Simulation summary

PET-OMat-S (machine-learned potential) run on tetragonal Fe6ZnGe [P4/mmm, #123] finished: Hill shear modulus = 55.62 GPa, Hill-averaged Young's modulus = 147.1 GPa, C11 = 164.7 GPa, C12 = 122.4 GPa, C13 = 124.7 GPa, C33 = 165.8 GPa
PET-MAD-S 1.6 (machine-learned potential) run on cubic Ag3SeH [Pm-3m, #221] finished: Hill shear modulus = 10.10 GPa, Hill-averaged Young's modulus = 29.14 GPa, C11 = 99.52 GPa, C12 = 76.71 GPa, C44 = 9.31 GPa, Poisson's ratio (Hill) = 0.442
MACE-MPA-0 (machine-learned potential) run on tetragonal Ti2Co4ZnAl [P4/mmm, #123] finished: Hill shear modulus = 74.38 GPa, Hill-averaged Young's modulus = 195.9 GPa, C11 = 288.7 GPa, C12 = 100.2 GPa, C13 = 156.4 GPa, C33 = 205.6 GPa
r2SCAN run on cubic B4SbAs3 [P-43m, #215] finished: Hill shear modulus = 120.5 GPa, Hill-averaged Young's modulus = 275.9 GPa, C11 = 258.7 GPa, C12 = 64.78 GPa, C44 = 139.3 GPa
PET-OMat-S (machine-learned potential) run on rhombohedral LiTmS2 [R-3m, #166] finished: Hill shear modulus = 29.29 GPa, Hill-averaged Young's modulus = 73.50 GPa, C11 = 118.7 GPa, C12 = 32.03 GPa, C13 = 21.65 GPa, C33 = 75.20 GPa
PET-MAD-S 1.6 (machine-learned potential) run on cubic InS [Fm-3m, #225], at 1.5 GPa finished: Hill shear modulus = 26.15 GPa, Hill-averaged Young's modulus = 68.16 GPa, C11 = 111.1 GPa, C12 = 31.16 GPa, C44 = 19.55 GPa, Poisson's ratio (Hill) = 0.303
PET-OMat-S (machine-learned potential) run on cubic MnZn12 [Im-3, #204] finished: Hill shear modulus = 14.40 GPa, Hill-averaged Young's modulus = 40.49 GPa, C11 = 83.79 GPa, C12 = 65.47 GPa, C44 = 19.51 GPa, Poisson's ratio (Hill) = 0.406
PBEsol run on tetragonal BaLuTe2H [P4/mmm, #123], on the lattice of BaLuTe2F finished: Hill shear modulus = 25.20 GPa, Hill-averaged Young's modulus = 62.47 GPa, C11 = 104.9 GPa, C12 = 22.60 GPa, C13 = 9.29 GPa